| Crystal | Method | Remark | Result |
|---|---|---|---|
| W(110) in contact with In2O3(11−20) (corundum structure) | r2SCAN+rVV10 with HSE06 band edges | - | Schottky barrier to the conduction band -0.80 eV |
| hexagonal Ta3AlC2(0001)/cubic Ge(111) Schottky contact | r2SCAN+rVV10 with HSE06 band edges | this method failed a lab check: a barrier's change between two metals on one substrate | Schottky barrier to the conduction band 0.48 eV; Schottky barrier to the valence band 0.19 eV |
| Y5Si3/InP(100) interface | r2SCAN with HSE06 band edges | this method failed its lab check | Schottky barrier to the conduction band -0.02 eV; Schottky barrier to the valence band 1.36 eV |
| Sn(100) in contact with ZrO2(100) (polar orthorhombic hafnia structure) | r2SCAN+rVV10 with HSE06 band edges | - | Schottky barrier to the conduction band 1.40 eV |
| Ir2Si/Si(111) interface, with segregated Be | r2SCAN with HSE06 band edges | this method failed its lab check | Schottky barrier to the conduction band 0.84 eV; Schottky barrier to the valence band 0.28 eV |
| Y5Si3 on 4H-SiC(0001) | r2SCAN with HSE06 band edges | this method failed its lab check | Schottky barrier to the conduction band 1.09 eV; Schottky barrier to the valence band 2.05 eV |
| Ni3B/AlN(10-10) interface | r2SCAN with HSE06 band edges | this method failed its lab check | Schottky barrier to the conduction band 2.52 eV; Schottky barrier to the valence band 3.09 eV |
| tetragonal Zr5Te4(110)/rhombohedral InGaZnO4(11-20) Schottky contact | r2SCAN+rVV10 with HSE06 band edges | this method failed a lab check: a barrier's change between two metals on one substrate | Schottky barrier to the conduction band -0.17 eV; Schottky barrier to the valence band 3.16 eV |
| monolayer α-In2Se3 (tetrahedral In down) on V(110) | r2SCAN+rVV10 with HSE06 band edges | the sheet didn't stay whole; this method failed a lab check: a barrier's change between two contacts, against spectra | Schottky barrier to the conduction band 0.604 eV; Schottky barrier to the valence band 0.933 eV |
| P-3m1 HfTe2(0001) on F-43m AlAs(110) | r2SCAN+rVV10 with HSE06 band edges | this method failed a lab check: a barrier's change between two metals on one substrate | Schottky barrier to the conduction band 1.07 eV; Schottky barrier to the valence band 0.91 eV |
| V5Si3/InGaAs2(001) interface | r2SCAN with HSE06 band edges | this method failed its lab check | Schottky barrier to the conduction band -0.04 eV; Schottky barrier to the valence band 0.56 eV |
| Mo(110) in contact with LaScO3(001) (orthorhombic perovskite type) | r2SCAN+rVV10 with HSE06 band edges | - | Schottky barrier to the conduction band 1.83 eV |
| Sn(100) in contact with Sc2Si2O7(111) (thortveitite type) | r2SCAN+rVV10 with HSE06 band edges | - | Schottky barrier to the conduction band 2.21 eV |
| C15 PrMg2(100)/tetragonal AgLaOS(102) Schottky contact | r2SCAN+rVV10 with HSE06 band edges | this method failed a lab check: a barrier's change between two metals on one substrate; 4f levels left out | Schottky barrier to the conduction band 0.31 eV; Schottky barrier to the valence band 2.08 eV |
| Os/AlN(10-10) interface | r2SCAN with HSE06 band edges | this method failed its lab check | Schottky barrier to the conduction band 2.98 eV; Schottky barrier to the valence band 2.62 eV |
| Be(0001) in contact with LiYF4(112) (scheelite type) | r2SCAN+rVV10 with HSE06 band edges | - | Schottky barrier to the conduction band 4.40 eV |